Calculated properties

With PBE0-1/3, we obtain for Ag2SnSe2Te (Cmc21) (at 1 GPa) a calculated E_gap of 2.1 eV.

With OFR2, we obtain for Hf4Ta4Ti7Mn (P-43m, cubic) a N(E) within ~0.4 eV of EF of 1.516 states/eV per atom.